compound, case, theory, remark, result
wurtzite ZnO with Mg on 16.7% of the cation sites, "(0001) film at -3% biaxial strain, one quasi-random Zn40Mg8O48 cell, uniform polarization reversal through the layered hexagonal structure", DFT-PBEsol, not checked against measurements, "polarization reversal barrier 346.3 meV per formula unit; energy offset of the reversed-polarization state from the starting state, without dopant migration -0.1 meV per formula unit"
amorphous Al₂O₃ with 7.2×10¹⁴ OH/cm², "reaction [C11H19O2]* + Mo(CO)6 → [C11H19O2]Mo(CO)5* + CO at a full inhibitor layer of 2,2,6,6-tetramethyl-3,5-heptanedione (enol) (bound by Hthd + OH* → C11H19O2* + H2O; 1.8 per nm²), 1.11 nm² periodic slab, gas held at 10 Pa", transition-state theory on HSE06-D3(BJ)//r2SCAN+rVV10, not checked against measurements; one patch of a glass that a learned potential made; the slab has a lower form; with estimated vibrations, "log10 of the net turnover frequency in s⁻¹ at 150 °C, neglecting competing reactions -20.4; log10 of the net turnover frequency in s⁻¹ at 250 °C, neglecting competing reactions -16.6; log10 of the net turnover frequency in s⁻¹ at 350 °C, neglecting competing reactions -13.9"
(101) surface of α-cristobalite SiO₂ with 4.9 Si–H bonds per nm², "reaction Si-H* + BuSH → Si-SBu* + H2 (BuSH = butanethiol), surface cell area 1.63 nm²", r2SCAN+rVV10, not checked against measurements, "reaction energy with the products still adsorbed, referenced to the separated reactants -0.78 eV; ΔE_r for non-interacting reactants going to non-interacting products -0.76 eV; desorption energy E_des of the gas-phase product 0.02 eV"
clean molybdenum (110) surface, "reaction [O]* + Mo(NtBu)2(NMe2)2 → NMe2* + [O]Mo(NtBu)2(NMe2) (Mo(NtBu)2(NMe2)2 = bis(tert-butylimido)bis(dimethylamido)molybdenum) at a full inhibitor layer of acetic acid (bound by AcOH → C2H3O* + O* + ½ H2; 3.9 per nm²), 1.54 nm² periodic slab, gas held at 10 Pa", transition-state theory on optB88-vdW//r2SCAN+rVV10, not checked against measurements; no saddle was found; the products lie above the transition state; with estimated vibrations, "log10 of the net turnover frequency in s⁻¹ at 150 °C, neglecting competing reactions -28.1; log10 of the net turnover frequency in s⁻¹ at 250 °C, neglecting competing reactions -22.3; log10 of the net turnover frequency in s⁻¹ at 350 °C, neglecting competing reactions -18.4"
single interstitial Na atom in a-Zn₂SiO₄, "+1 charge state, average over supercells", DFT-r2SCAN, a learned potential made the glass, Bader atomic charge of Na at the migration starting point 0.89 e; total spin magnetic moment at the initial NEB endpoint 0 Bohr magnetons; closest-atom distance from Na at the starting site for migration 2.23 Å; glass strain energy at the initial minimum of the migration path 0.18 eV
shorted MFM stack of VN(110)/o-Hf₀.₅Zr₀.₅O₂(001) (Pca21)/VN(110), "8 cation planes thick, ordered alloy, rock-salt VN strained to fit the film, single domain, polarization counted from cubic fluorite, at the interface that the polarization points toward", r2SCAN+rVV10, not checked against measurements; the electrode is strained by up to 6.4%; an electrode reconstructed; an interface reacted; the film reconstructed here, "area-normalised count of contacts from film zirconium to electrode nitrogen 8.8 per nm²; minimum Zr(film)–N(electrode) interatomic distance d_min 2.16 Å; avg. contact length, film Zr to electrode N 2.45 Å; area-normalised count of contacts from film zirconium to electrode vanadium 18.9 per nm²; shortest distance from a film zirconium atom to an electrode vanadium atom 2.72 Å; interatomic distance averaged over Zr(film)···V(electrode) contacts 3.34 Å"
Co on the Al site at the coincidence interface between CoAl(110) and Si-terminated 3C-SiC(111), "one antisite in an interface area of 0.90 nm², surface-cell ratio 8:11, relative rotation 12.4°, mismatch accommodated in SiC (3.1%, -3.3%)", RPBE, "the same calculation in r2SCAN missed its lab check; an idealized interface, with no sites tried inside the SiC; the host has moments that may be an artifact; the interface was relaxed in a higher electronic state; includes a transfer of charge that parted faces wouldn't have", "antisite-induced change in W_sep per atom, Rice–Wang thermodynamic model, antisite on the SiC fracture surface (negative if embrittling) 1.91 eV"
cyclo[CH₂CH₂CH₂CH₂CH₂]* to cyclo[CH₂CH₂CH₂CH₂CH]* + H* over Ni-terminated δ-Ni₂Si(100) (axes b < a < c), -, r2SCAN+rVV10//rev-vdW-DF2, not checked against measurements, "reaction energy E_rxn, non-interacting separate adsorbates 0.13 eV"
β-Si3N4(0001) with 6.0 OH and 6.0 NH per nm², "etch step (*N)SiF3 + HCl(g) → *NH + SiClF3(g) (HCl breaking the last Si-N back bond; once the site has reacted with 2 HF), 1.50 nm² cell", HSE06-D3(BJ)//r2SCAN+rVV10 with a ωB97M-V cluster correction, "not checked against measurements; the reference surface relaxed to a lower form; the surface is metastable, as it has a lower form", E_ads = E(surface + reactant) − E(surface) − E(reactant) -0.43 eV; ΣE(isolated products) − ΣE(isolated reactants) -0.16 eV; adsorbed product complex energy with respect to the isolated reactants -0.47 eV; desorption energy E_des of the volatile product 0.31 eV
gas-phase dissociation AlHEt2 → AlEt2 + H, -, r2SCAN-D4//ωB97X-D3(BJ), not checked against measurements, 0 K bond dissociation energy 3.43 eV
non-crystalline SiBCN with 8 atom % H (represented by Si₂₈B₂₄N₅₄C₈H₁₀), "reaction Si-N + NH3 → Si-NH2 + H-N of one molecule with one Si-N bond, lowest located in a site search for this bond type", rev-vdW-DF2 on r2SCAN+rVV10 geometries, "barely checked against measurements; the glass is a bond-switching model; this glass's gap and easiest reactions may be those of defects; probably about 0.2 eV too low, to judge by coupled cluster on molecules", E(TS) − E(free molecule) − E(empty glass) -0.59 eV
"thermal ALD of IrAl on Al/Ir-terminated IrAl(110) from Ir(CH2CHCH2)(CO)3, then Al(CH3CH(CH2)CH3)3", "doses: 10 Pa for 2 s then 100 Pa for 10 s, with 5 s purges", a mean-field microkinetic model on r2SCAN+rVV10//rev-vdW-DF2 (worse than guessing on published processes), "this model missed its lab check; growth from the precursor alone may be false; the model has no sink for the precursor's carbon, so any that stays limits growth; unlimited, CVD-like growth from an endless supply of gas, off the film's composition, with solid C favoured; the co-reactant alone keeps depositing its own metal", net growth per cycle (GPC) of Al at 400 °C 4.1 atoms/nm²; net growth per cycle (GPC) of Ir at 400 °C 0.48 atoms/nm²
second intermediate species in Si–N bond rupture through attack of NH₂O⁻ on Si(OH)₃-NH₂ (a molecular model of silicon nitride) in aqueous medium, "3 further explicit waters, etchant at 1 mol/L, associative path; at this point: adduct", B3LYP-D4/C-PCM, -, silicon–nitrogen separation along the bond to the leaving group 1.996 Å
the gas-phase ion-pair formation e⁻ + Zr(NH2)2 → Zr(NH2)⁺ + NH2⁻ + e⁻, -, B2GP-PLYP-D3(BJ)//ωB97X-D3(BJ), not checked against measurements; a ground state's spin is unsure, minimum energy thermochemically required for the reaction at 0 K 9.63 eV
zinc blende boron nitride, "Sb-on-B substitution, charge state +1, 1 unpaired electron, free-carrier scattering neglected, defect concentration 1 × 10²⁰ cm⁻³", HSE06 (partly with r2SCAN force constants) + T-matrix and Boltzmann transport, "the same calculation in r2SCAN missed its lab check on dopants that give free carriers; the defect's scattering is probably a little low; leaves out scattering by the defect's spin or reorientation; from a small supercell, whose images affect the defect strongly", κ_ph at T = 200 K 360 W/mK; κ_ph at T = 400 K 267 W/mK; κ_ph at T = 600 K 241 W/mK
amorphous oxide with a metal composition of In:Ga:Zn = 1:1:2, "Zn atom (bonded to 4 O; 3.81 Å from the defect) at an O vacancy holding one H (charge -1; as H on metal; the missing O was bonded to 3 In and 1 Zn; nearest metals Zn at 1.9 Å, In at 2.2 Å, In at 2.6 Å, In at 3.1 Å and Zn at 3.7 Å)", DFT-r2SCAN, "such values missed their lab check; a learned potential made the glass; metals trap two of the electrons, and in HSE06 such forms are almost never as stable as charge +1; includes a lasting rearrangement of the glass", nuclear quadrupole coupling constant C_Q of ⁶⁷Zn -14.5 MHz; η (EFG) 0.71